DFT results

Compound & Space group & System & Method & Remark & Result \\
\hline
4H-SiC & P63mc & Ag on Si's site, 4H polytype, hexagonal (h) Si site, charge -1, 2 unpaired electrons, no free-carrier scattering, 1e20 defects/cm³, 300 K, relaxation-time approximation & HSE06 (partly with r2SCAN force constants) + T-matrix and Boltzmann transport & the same calculation in r2SCAN missed its lab check on dopants that give free carriers; the defect's scattering is probably a little low; leaves out scattering by the defect's spin or reorientation; may not be converged in the phonon mesh; rough, as its electronic state depends on the k-points; the force constants are rough & 50% accumulation frequency of the lattice thermal conductivity 2.1 THz; MFP below which phonons contribute 50% of the lattice thermal conductivity 1100 nm \\
Ru(PF$_{3}$)$_{2}$ adsorbed on the Ru/Si-terminated (110) facet of RuSi with CsCl-type structure at an Si precoverage of 14.4 per nm² & - & slab cell with a surface area of 0.97 nm² & rev-vdW-DF2 & this method missed its lab check on clean surfaces; the surface itself rearranges; the layer rearranges into a higher form than its reference, and a lower one may exist & formation energy taking Ru(s), HF(g), PH$_{3}$(g) and H$_{2}$(g) as the reference states -5.60 eV; change in adsorption energy relative to the clean surface (positive = weaker binding) -1.12 eV \\
freestanding (112)-oriented tetragonal ZrO$_{2}$ (P42/nmc) thin film with a thickness of 8 cation layers & - & 1 O replaced with 1 NH per face per 37 Å² surface unit cell, indices based on a 3.6 × 3.6 × 5.2 Å unit cell & HSE06 on r2SCAN+rVV10 geometries & not checked against measurements & surface energy per unit area (mean of both faces, relative to the crystal and free NH3 and H2O at 0 K) 1.9 J m⁻²; relative energy ΔE with the bulk m-phase (P21/c) and isolated NH$_{3}$ and H$_{2}$O at 0 K as reference states 647.1 meV per cation \\
Al$_{7}$BN$_{8}$ & Cm & Pt incorporated on the B sublattice (PtB), atomically ordered alloy & HSE & - & emission bandwidth at room temperature for electron capture by a center of charge 0 0.58 eV \\
dissociation of adsorbed Al(C$_{2}$H$_{5}$)$_{3}$ into adsorbed Al(C$_{2}$H$_{5}$)$_{2}$ and C$_{2}$H$_{5}$ on the Al/Ni-terminated NiAl(110) surface bearing 1.2 N,N'-diisopropylacetamidinate (iPr-amd) per nm² & - & 1.64 nm² cell, iPr-amd: N,N'-diisopropylacetamidinate & optB88-vdW//rev-vdW-DF2 & the same calculation in rev-vdW-DF2 missed its lab check on clean surfaces' barriers; an earlier saddle may be higher & TS energy vs. gas-phase reactant -0.38 eV \\
amorphous indium gallium zinc oxide with an atomic ratio of In:Ga:Zn = 10:1:1 & - & In atom (bonded to 6 O; 3.17 Å from the defect) at interstitial H (charge -1; as a hydroxyl; nearest metals Ga at 2.5 Å, In at 2.7 Å, In at 2.9 Å, In at 2.9 Å and In at 2.9 Å) & r²SCAN & not checked against measurements; a learned potential made the glass; metals trap two of the electrons, and in HSE06 such forms are almost never as stable as charge +1; without the cell's charged background, about 0.2 eV higher per unit of positive charge; with the core hole its sign may differ & initial-state In 1s core-level shift (CLS) from the mean In binding energy in the defect-free film 0.06 eV; initial-state In 1s core-level binding energy shift relative to the same atom in the defect-free structure 0.22 eV \\
monoclinic HfO2 & P21/c & C on O's site, on the 4e site with 3 Hf + 1 O neighbours at a mean 2.19 Å & DD-RSH-CAM & an unsure finite-size correction & transition level ε(6+/4+) measured from the VBM 3.04 eV; transition level ε(6+/4+) measured down from the CBM 3.80 eV \\
zincblende GaP & - & vacant P site (VP), total magnetic moment 1 μB for q = -2 and 0 μB for q = -3 & HISS & one charge is never the lowest (negative U); the same atoms are lower as another defect; one vibration describes it poorly; such values missed their lab check & S (q = -2, from the q = -3 geometry) 24; effective vibrational quantum ħΩ at charge -2 along the generalized coordinate Q between charge states -2 and -3 12 meV; S (q = -3, from the q = -2 geometry) 120; effective vibrational quantum ħΩ at charge -3 along the generalized coordinate Q between charge states -2 and -3 11 meV \\